Calculated properties

We ran r²SCAN shifted to the HSE06 gap on Mg2ZnO3 (P-3m1) and found that its direct absorption onset at α = 1 μm⁻¹ is 5.50 eV, its theoretical absorption onset relative to the band gap is 0.53 eV, its direct absorption onset at α = 10 μm⁻¹ is 6.01 eV, its α_dir(589 nm) is 0.00 per μm and its photovoltaic efficiency limit of a 0.5 μm film from direct optical transitions is 0.0 %.
When RbKCaCl4 (I4mm) is calculated with r²SCAN+rVV10 shifted to the HSE06 gap, the direct absorption onset at α = 1 μm⁻¹ is 6.37 eV, the theoretical absorption onset relative to the band gap is 0.16 eV, the direct absorption onset at α = 10 μm⁻¹ is 7.19 eV, the α_dir(589 nm) is 0.00 per μm and the photovoltaic efficiency limit of a 0.5 μm film from direct optical transitions is 0.0 %.
We ran r²SCAN shifted to the HSE06 gap + spin-orbit coupling on PaGaSrO5 (C2/c) and found that its direct absorption onset at α = 1 μm⁻¹ is 5.42 eV, its theoretical absorption onset relative to the band gap is 0.30 eV, its direct absorption onset at α = 10 μm⁻¹ is 6.13 eV, its α_dir(589 nm) is 0.00 per μm and its photovoltaic efficiency limit of a 0.5 μm film from direct optical transitions is 0.0 %.
We ran r²SCAN+U shifted to the HSE06 gap on Sc2Co2Ca5O12 (C2) and found that its direct absorption onset at α = 1 μm⁻¹ is 3.32 eV, its theoretical absorption onset relative to the band gap is 0.24 eV, its direct absorption onset at α = 10 μm⁻¹ is 3.64 eV, its α_dir(589 nm) is 0.00 per μm and its photovoltaic efficiency limit of a 0.5 μm film from direct optical transitions is 2.2 %.
When Ca3BO3As (P63/mmc) is calculated with r²SCAN shifted to the HSE06 gap, the direct absorption onset at α = 1 μm⁻¹ is 3.08 eV, the theoretical absorption onset relative to the band gap is 0.02 eV, the direct absorption onset at α = 10 μm⁻¹ is 3.34 eV, the α_dir(589 nm) is 0.00 per μm and the photovoltaic efficiency limit of a 0.5 μm film from direct optical transitions is 3.7 %.
We ran r²SCAN+rVV10 shifted to the HSE06 gap on C12H20CuN12Na2O18 (P-1) and found that its direct absorption onset at α = 1 μm⁻¹ is 5.04 eV, its theoretical absorption onset relative to the band gap is 0.51 eV, its direct absorption onset at α = 10 μm⁻¹ is 7.20 eV, its α_dir(589 nm) is 0.00 per μm and its photovoltaic efficiency limit of a 0.5 μm film from direct optical transitions is 0.0 %.
We ran r²SCAN shifted to the HSE06 gap on Ti2Li3NaO6 (C2/m) and found that its direct absorption onset at α = 1 μm⁻¹ is 5.09 eV, its theoretical absorption onset relative to the band gap is 0.30 eV, its direct absorption onset at α = 10 μm⁻¹ is 5.17 eV, its α_dir(589 nm) is 0.00 per μm and its photovoltaic efficiency limit of a 0.5 μm film from direct optical transitions is 0.0 %.
When C6H3KN8O9 (P-1) is calculated with r²SCAN+rVV10 shifted to the HSE06 gap, the direct absorption onset at α = 1 μm⁻¹ is 3.13 eV, the theoretical absorption onset relative to the band gap is 0.07 eV, the direct absorption onset at α = 10 μm⁻¹ is 3.20 eV, the α_dir(589 nm) is 0.00 per μm and the photovoltaic efficiency limit of a 0.5 μm film from direct optical transitions is 3.3 %.
When MgRhF5 (C2/c) is calculated with r²SCAN shifted to the HSE06 gap, the direct absorption onset at α = 1 μm⁻¹ is 3.85 eV, the theoretical absorption onset relative to the band gap is 0.23 eV, the direct absorption onset at α = 10 μm⁻¹ is 4.04 eV, the α_dir(589 nm) is 0.00 per μm and the photovoltaic efficiency limit of a 0.5 μm film from direct optical transitions is 0.2 %.
When HoO4N (Pcca) is calculated with r²SCAN+rVV10 shifted to the HSE06 gap (remark: 4f levels left out), the direct absorption onset at α = 1 μm⁻¹ is 4.54 eV, the theoretical absorption onset relative to the band gap is 0.05 eV, the direct absorption onset at α = 10 μm⁻¹ is 4.94 eV, the α_dir(589 nm) is 0.00 per μm and the photovoltaic efficiency limit of a 0.5 μm film from direct optical transitions is 0.0 %.
We ran r²SCAN+rVV10 shifted to the HSE06 gap on K2SeCl4 (I4/mmm) and found that its direct absorption onset at α = 1 μm⁻¹ is 3.70 eV, its theoretical absorption onset relative to the band gap is 0.40 eV, its direct absorption onset at α = 10 μm⁻¹ is 4.72 eV, its α_dir(589 nm) is 0.00 per μm and its photovoltaic efficiency limit of a 0.5 μm film from direct optical transitions is 0.9 %.
When NpRb2I2Br4 (C2/m) is calculated with r²SCAN+rVV10 shifted to the HSE06 gap, the direct absorption onset at α = 1 μm⁻¹ is 2.92 eV, the theoretical absorption onset relative to the band gap is 0.14 eV, the direct absorption onset at α = 10 μm⁻¹ is 3.71 eV, the α_dir(589 nm) is 0.00 per μm and the photovoltaic efficiency limit of a 0.5 μm film from direct optical transitions is 4.7 %.
When SrHoInBr6 (P-31c) is calculated with r²SCAN+rVV10 shifted to the HSE06 gap (remark: 4f levels left out), the direct absorption onset at α = 1 μm⁻¹ is 4.10 eV, the theoretical absorption onset relative to the band gap is 0.24 eV, the direct absorption onset at α = 10 μm⁻¹ is 4.31 eV, the α_dir(589 nm) is 0.00 per μm and the photovoltaic efficiency limit of a 0.5 μm film from direct optical transitions is 0.0 %.
When Sn2AgBrCl4 (C2/m) is calculated with r²SCAN+rVV10 shifted to the HSE06 gap, the direct absorption onset at α = 1 μm⁻¹ is 3.55 eV, the theoretical absorption onset relative to the band gap is 0.24 eV, the direct absorption onset at α = 10 μm⁻¹ is 3.86 eV, the α_dir(589 nm) is 0.00 per μm and the photovoltaic efficiency limit of a 0.5 μm film from direct optical transitions is 1.0 %.
We ran r²SCAN+rVV10 shifted to the HSE06 gap on RbTlB2Br8 (R-3) and found that its direct absorption onset at α = 1 μm⁻¹ is 5.66 eV, its theoretical absorption onset relative to the band gap is 0.12 eV, its direct absorption onset at α = 10 μm⁻¹ is 5.76 eV, its α_dir(589 nm) is 0.00 per μm and its photovoltaic efficiency limit of a 0.5 μm film from direct optical transitions is 0.0 %.
We ran r²SCAN+rVV10 shifted to the HSE06 gap on LiLaIn2Cl6 (C2/m) and found that its direct absorption onset at α = 1 μm⁻¹ is 3.92 eV, its theoretical absorption onset relative to the band gap is 0.15 eV, its direct absorption onset at α = 10 μm⁻¹ is 4.43 eV, its α_dir(589 nm) is 0.00 per μm and its photovoltaic efficiency limit of a 0.5 μm film from direct optical transitions is 0.1 %.
When InRbICl (R3m) is calculated with r²SCAN+rVV10 shifted to the HSE06 gap, the direct absorption onset at α = 1 μm⁻¹ is 3.47 eV, the theoretical absorption onset relative to the band gap is 0.11 eV, the direct absorption onset at α = 10 μm⁻¹ is 4.03 eV, the α_dir(589 nm) is 0.00 per μm and the photovoltaic efficiency limit of a 0.5 μm film from direct optical transitions is 1.3 %.
We ran r²SCAN+U+rVV10 shifted to the HSE06 gap on MnSn5Br12 (C2/m) and found that its direct absorption onset at α = 1 μm⁻¹ is 3.13 eV, its theoretical absorption onset relative to the band gap is 0.22 eV, its direct absorption onset at α = 10 μm⁻¹ is 3.65 eV, its α_dir(589 nm) is 0.00 per μm and its photovoltaic efficiency limit of a 0.5 μm film from direct optical transitions is 3.3 %.
When BiBa3RbO6 (R-3c) is calculated with r²SCAN shifted to the HSE06 gap, the direct absorption onset at α = 1 μm⁻¹ is 3.32 eV, the theoretical absorption onset relative to the band gap is 0.20 eV, the direct absorption onset at α = 10 μm⁻¹ is 3.83 eV, the α_dir(589 nm) is 0.00 per μm and the photovoltaic efficiency limit of a 0.5 μm film from direct optical transitions is 2.3 %.
We ran r²SCAN shifted to the HSE06 gap on YPbF5 (C2/c) and found that its direct absorption onset at α = 1 μm⁻¹ is 6.77 eV, its theoretical absorption onset relative to the band gap is 0.21 eV, its direct absorption onset at α = 10 μm⁻¹ is 6.98 eV, its α_dir(589 nm) is 0.00 per μm and its photovoltaic efficiency limit of a 0.5 μm film from direct optical transitions is 0.0 %.
We ran r²SCAN shifted to the HSE06 gap on NaSeO2Br (P21/m) and found that its direct absorption onset at α = 1 μm⁻¹ is 3.10 eV, its theoretical absorption onset relative to the band gap is 0.45 eV, its direct absorption onset at α = 10 μm⁻¹ is 3.26 eV, its α_dir(589 nm) is 0.00 per μm and its photovoltaic efficiency limit of a 0.5 μm film from direct optical transitions is 2.9 %.
We ran r²SCAN shifted to the HSE06 gap + spin-orbit coupling on UCs2O2Cl4 (C2/m) and found that its direct absorption onset at α = 1 μm⁻¹ is 4.11 eV, its theoretical absorption onset relative to the band gap is 0.19 eV, its direct absorption onset at α = 10 μm⁻¹ is 4.37 eV, its α_dir(589 nm) is 0.00 per μm and its photovoltaic efficiency limit of a 0.5 μm film from direct optical transitions is 0.0 %.
When BiK2CsCl6 (C2/c) is calculated with r²SCAN shifted to the HSE06 gap + spin-orbit coupling, the direct absorption onset at α = 1 μm⁻¹ is 3.72 eV, the theoretical absorption onset relative to the band gap is 0.02 eV, the direct absorption onset at α = 10 μm⁻¹ is 3.83 eV, the α_dir(589 nm) is 0.00 per μm and the photovoltaic efficiency limit of a 0.5 μm film from direct optical transitions is 0.5 %.
We ran r²SCAN+U shifted to the HSE06 gap on MnRbCl2F (P4/mmm) and found that its direct absorption onset at α = 1 μm⁻¹ is 5.99 eV, its theoretical absorption onset relative to the band gap is 0.46 eV, its direct absorption onset at α = 10 μm⁻¹ is 6.26 eV, its α_dir(589 nm) is 0.00 per μm and its photovoltaic efficiency limit of a 0.5 μm film from direct optical transitions is 0.0 %.
We ran r²SCAN shifted to the HSE06 gap on K2AsF8 (C2/m) and found that its direct absorption onset at α = 1 μm⁻¹ is 4.61 eV, its theoretical absorption onset relative to the band gap is 0.27 eV, its direct absorption onset at α = 10 μm⁻¹ is 5.33 eV, its α_dir(589 nm) is 0.00 per μm and its photovoltaic efficiency limit of a 0.5 μm film from direct optical transitions is 0.0 %.
We ran r²SCAN+U+rVV10 shifted to the HSE06 gap on Mn2TlRb2Cl7 (I4/mmm) and found that its direct absorption onset at α = 1 μm⁻¹ is 5.45 eV, its theoretical absorption onset relative to the band gap is 0.08 eV, its direct absorption onset at α = 10 μm⁻¹ is 5.65 eV, its α_dir(589 nm) is 0.00 per μm and its photovoltaic efficiency limit of a 0.5 μm film from direct optical transitions is 0.0 %.
When MgZnSnF6 (P312) is calculated with r²SCAN shifted to the HSE06 gap, the direct absorption onset at α = 1 μm⁻¹ is 5.28 eV, the theoretical absorption onset relative to the band gap is 0.31 eV, the direct absorption onset at α = 10 μm⁻¹ is 5.51 eV, the α_dir(589 nm) is 0.00 per μm and the photovoltaic efficiency limit of a 0.5 μm film from direct optical transitions is 0.0 %.
We ran r²SCAN+U shifted to the HSE06 gap on TiGa2CoO6 (R3) and found that its direct absorption onset at α = 1 μm⁻¹ is 3.86 eV, its theoretical absorption onset relative to the band gap is 0.07 eV, its direct absorption onset at α = 10 μm⁻¹ is 4.12 eV, its α_dir(589 nm) is 0.00 per μm and its photovoltaic efficiency limit of a 0.5 μm film from direct optical transitions is 0.2 %.
When (C4H4N2)(C6H2O2F4) (P-1) is calculated with r²SCAN+rVV10 shifted to the HSE06 gap, the direct absorption onset at α = 1 μm⁻¹ is 3.21 eV, the theoretical absorption onset relative to the band gap is 0.36 eV, the direct absorption onset at α = 10 μm⁻¹ is 5.31 eV, the α_dir(589 nm) is 0.00 per μm and the photovoltaic efficiency limit of a 0.5 μm film from direct optical transitions is 1.1 %.
When C5H12ClN3O2 (P21) is calculated with r²SCAN+rVV10 shifted to the HSE06 gap, the direct absorption onset at α = 1 μm⁻¹ is 6.14 eV, the theoretical absorption onset relative to the band gap is 0.06 eV, the direct absorption onset at α = 10 μm⁻¹ is 6.79 eV, the α_dir(589 nm) is 0.00 per μm and the photovoltaic efficiency limit of a 0.5 μm film from direct optical transitions is 0.0 %.
When Nb2LaNaO7 (I-4m2) is calculated with r²SCAN shifted to the HSE06 gap, the direct absorption onset at α = 1 μm⁻¹ is 4.30 eV, the theoretical absorption onset relative to the band gap is 1.23 eV, the direct absorption onset at α = 10 μm⁻¹ is 5.09 eV, the α_dir(589 nm) is 0.00 per μm and the photovoltaic efficiency limit of a 0.5 μm film from direct optical transitions is 0.2 %.
We ran r²SCAN shifted to the HSE06 gap on TlMoO6P (Fddd) and found that its direct absorption onset at α = 1 μm⁻¹ is 4.00 eV, its theoretical absorption onset relative to the band gap is 0.16 eV, its direct absorption onset at α = 10 μm⁻¹ is 4.46 eV, its α_dir(589 nm) is 0.00 per μm and its photovoltaic efficiency limit of a 0.5 μm film from direct optical transitions is 0.0 %.